Calculated properties

## (100)-oriented Hf$_{2}$PdCu$_{2}$ surface in P4/mbm, 10.2 Å slab
PBEsol results
calculated bandgap: 0.00 eV

## (100)-oriented Ni$_{7}$Ge$_{2}$Si surface in I4/mmm, 3.6 Å slab
HSE06 results
calculated bandgap: 0.00 eV

## Pb3Sn3SeTe5 in P2/m, (110) surface, 11.6 Å film
HSE06 results
calculated bandgap: 0.63 eV

## Ge$_{5}$Sb$_{3}$ in Pm$\bar{3}$m
r2SCAN results
calculated bandgap: 0.00 eV